Computed values

r²SCANh predicts that In2MoO6 (P321) has a volume of 12.1 Å³ per atom.

hybrid DFT (HSE06) gives SrCu2SiSe4 (I222) a volume of 23.8 Å³ per atom.

DFT (PBEsol) gives 15R-ZnS (temperature: 300) a lattice thermal conductivity in its best direction at 300 K by the Boltzmann equation in PBEsol of 36.45 W/(m K), a mean lattice thermal conductivity with one isotope of each element at 300 K by the Boltzmann equation in PBEsol of 40.17 W/(m K), a share of the heat-carrying phonons' scattering that is by four-phonon collisions at 300 K by the Boltzmann equation in PBEsol of 27.0 %, a free path beyond which half of the heat is carried at 300 K by the Boltzmann equation in PBEsol of 377.7 nm, a lattice thermal conductivity along a at 300 K by the Boltzmann equation in PBEsol of 35.47 W/(m K) and a lattice thermal conductivity along b at 300 K by the Boltzmann equation in PBEsol of 35.47 W/(m K). In experiments on ZnS (wurtzite, P63mc), the thermal conductivity is 27 W/(m K) (in the basal plane).

DFT (r2SCAN) gives TaW4 (R-3m) a volume of 16.2 Å³ per atom.

r²SCAN, from the Fermi surface predicts that ZrInSn (Cmcm) has a mean plasma frequency of 4.33 eV.

r²SCAN+rVV10 predicts that SrSn2O3 (Pnma) has a density of 5.28 g/cm³, an energy above competing phases of 136 meV/atom and a cohesive energy of 4.91 eV/atom.

a fit to the RPA's screening (on r²SCAN's bands) predicts that Ag2MgSiS4 (Pc) has an inverse range of the screening of 1.27 Å⁻¹.

DFT (r2SCAN) gives ScCoSi (Pnma) a volume of 14.5 Å³ per atom.

hybrid DFT (HSE06) gives AgTa3O8 (Ibam) a formation energy of -2.58 eV per atom.

DFT (r2SCAN) gives CuBe2GaSe4 (I-42m) a density of 5.00 g/cm³, an energy above competing phases of 26 meV/atom and a cohesive energy of 3.79 eV/atom.

DFT (r2SCAN) gives Ni2Se (Cmcm) (remark: the magnetic order is undecided) a largest atomic moment of 0.60 μB, a magnetisation of 0.24 T, a size of the spin polarisation at Fermi level of 11 % and a lead of parallel spins over the best other order of 0.0 meV per magnetic atom.

HSEsol gives ordered Mg0.5Cd0.5SnP2 (I-4) an electronic permittivity of 8.75, a lowest optical vibration at Γ of 73 cm⁻¹ and a highest vibration at Γ, with the longitudinal shift of 382 cm⁻¹.

DFT (r2SCAN) predicts that LiRa3Zr5Ta3O21 (Cmc2_1) has a bulk modulus of 143 GPa.

HSEsol predicts that Ba2GeP2 (P2_1/c) has a volume of 28.7 Å³ per atom.

DFT (r2SCAN) predicts that a (151) slab of MnNi3Ga (Cmmm) has a work function of 4.79 eV.

Boltzmann equation in r²SCAN gives karrooite (MgTi2O5) (Cmcm) a share of the lattice thermal conductivity that is tunnelling between modes at 300 K by the Boltzmann equation in r2SCAN of 7.20 %, a ratio of the best direction's lattice thermal conductivity to the worst's at 300 K by the Boltzmann equation in r2SCAN of 1.18, a lattice thermal conductivity in its worst direction at 300 K by the Boltzmann equation in r2SCAN of 9.21 W/(m K), a mean width of the phonons, as a share of their frequency, at 300 K by the Boltzmann equation in r2SCAN of 2.88 %, a mean lattice thermal conductivity at 300 K by the Boltzmann equation in r2SCAN of 9.89 W/(m K) and a mean lattice thermal conductivity in r2SCAN at 300 K in grains of 20 nm of 3.81 W/(m K).